| crystal | symmetry | case | theory | remark | result | experiment |
|---|---|---|---|---|---|---|
| Ga3Al2NAs4 | R3m | - | MACE-MPA-0 (machine-learned potential) | - | incompressibility 73 GPa | - |
| ordered Na0.5Li2.5P | P3m1 | - | PBEsol | - | effective mass of electrons 0.34 m_0 | - |
| ZrW2VSi4 | Pm | - | SevenNet-l3i5 (machine-learned potential) | - | G_VRH 57.35 GPa; polycrystalline Young's modulus (Hill) 156.6 GPa | - |
| MnFePdNi | Pmmm | - | SevenNet-l3i5 (machine-learned potential) | without LO-TO splitting | top zone-centre optical mode 223 cm^-1 | - |
| Ti2Pt2AlP | R3m | - | LDA | - | effective mass of electrons 0.51 m_0 | - |
| Fe5Ni | Cmmm | ε_biax = +1.5% in the (001) plane | EAM (force field) | - | volume per atom 11.5 A^3/atom | - |
| ordered CdSe0.5S0.5 | P-4m2 | - | PBEsol | - | incompressibility 57 GPa | - |
| ordered Sc0.25Ga0.5Al0.25N | P3m1 | at p = 16 GPa | PBE | - | volume per atom 11.2 A^3/atom | - |
| NbWSe4 | - | sheet | LDA | - | electronic density of states near the Fermi level (within about 0.2 eV) 0.580 states/eV per atom | - |
| ordered Ge0.625Si0.375 | P3m1 | - | r²SCAN | - | calculated E_g^dir 0.654 eV | - |
| aluminum nitride | P-6m2 | - | PBE | - | crystal density 3.781 g/cm^3; ⟨d_NN⟩ 2.086 Å; unit-cell parameter a 2.837 Å; unit cell dimension c 2.583 Å; minimum Al–neighbor distance d_min 2.086 Å | AlN (hexagonal, P63mc): density 3.25 g/cm³ (293 K) |
| barium titanate | Pm | - | PBEsol | - | calculated E_g^dir 2.371 eV | BaTiO3 (tetragonal, P4mm): smallest direct gap 3.13 eV (single crystal, 298 K, from k^2 extrapolation, optical absorption edge) |
| Zn4SSe2Te | I-4 | - | PET-OMAD-S (machine-learned potential) | - | incompressibility 61 GPa | - |
| TiNiSi4 | Amm2 | - | PBEsol | - | volume per atom 13.1 A^3/atom | - |
| Ti2Fe3Ga | P6_3/mmc | with the lattice vectors of Zr2Fe3Ga | revTPSS | doubtful | calculated bandgap energy 0.00 eV | - |
| SnSi2C3 | P6_3mc | - | PBEsol | - | hole effective mass m_h* harmonically averaged over directions 0.563 m_0; G_VRH 133.7 GPa; polycrystalline Young's modulus (Hill) 322.9 GPa; elastic tensor component C11 376.1 GPa; elastic tensor component C12 99.50 GPa | - |
| Li2HgBi | F-43m | - | r²SCAN | - | electronic density of states near the Fermi level (within about 0.2 eV) 0.578 states/eV per atom; mean carrier speed at the Fermi energy 5.074 10⁵ m/s | - |
| NaSn3 | Pm-3m | -2.4% [001] uniaxial strain | MACE-MPA-0 (machine-learned potential) | - | strain energy per atom 1.412 meV/atom; uniaxial normal stress (compression negative) -0.685 GPa | - |
| spinel FeCo2S4 | - | - | MACE-MPA-0 (machine-learned potential) | - | volume per atom 14.3 A^3/atom | - |
| ordered Ba0.5Sr0.5TiO3 | Fm-3m | -0.5% [110] uniaxial strain | PET-OMAD-S (machine-learned potential) | - | strain energy per atom 0.260 meV/atom; uniaxial normal stress (compression negative) -1.390 GPa | - |
| Ga3P2As | Imm2 | - | PET-OMat-S+D3(BJ) (machine-learned potential) | - | Θ_D (elastic) 381.9 K | - |
| Pb4HfZrSn2O12 | Amm2 | - | HSE06@PBE | - | calculated bandgap energy 3.44 eV | - |
| ordered Na0.75Li0.25S | P-6m2 | - | PBEsol | - | volume per atom 20.5 A^3/atom | - |
| trigonal tellurium | - | +1.6% biaxial strain parallel to (0001), zero out-of-plane strain | rev-vdW-DF2 | doubtful: the gap is so narrow that the bands may be crossed or inverted | calculated E_g^dir 0.102 eV | unstrained Te (P3121): band gap 0.34 eV (crystalline Te) |
| La2TiFeO6 | R-3 | - | LDA | - | total magnetic moment per atom 0.40 μB per atom | - |
| AgNiCu2 | Cm | - | SevenNet-0 (machine-learned potential) | - | lowest Γ-point phonon frequency excluding acoustic modes (imaginary reported as negative) 83.81 cm^-1 | - |
| Re2MoO9 | P4/mmm | +2.4% biaxial strain in the (001) plane, other dimensions held | PBE | doubtful | electronic density of states near the Fermi level (within about 0.4 eV) 0.188 states/eV per atom; strain energy per atom 28.21 meV/atom | - |
| LiCaPbNbO6 | F-43m | - | MACE-MPA-0 (machine-learned potential) | without LO-TO splitting | top zone-centre optical mode 793 cm^-1 | - |
| GeSn3O4 | - | sheet | PBEsol | - | formation energy per atom -1.18 eV per atom | - |
| cotunnite-type SrH2 | Pnma | -2.4% biaxial strain in the (001) plane | WC | - | hole effective mass m_h* harmonically averaged over directions 2.086 m_0; strain energy per atom 4.197 meV/atom; average in-plane stress (tensile positive) -2.034 GPa | - |
| Fe2CoNi | Pmmm | ε_biax = +1% in the (001) plane | LDA | - | electronic density of states near the Fermi level (within about 0.2 eV) 1.644 states/eV per atom; mean carrier speed at the Fermi energy 2.012 10⁵ m/s; spin polarization ratio near the Fermi energy 36.10 %; largest local magnetic moment (spin contribution) 1.758 Bohr magnetons; strain energy per atom 3.320 meV/atom; average in-plane stress (tensile positive) 5.180 GPa | - |
| Ru2PtAg | P3m1 | +3% biaxial strain parallel to (0001), zero out-of-plane strain | PBEsol | - | electronic density of states near the Fermi level (within about 0.4 eV) 0.750 states/eV per atom; average in-plane stress (tensile positive) 15.49 GPa | - |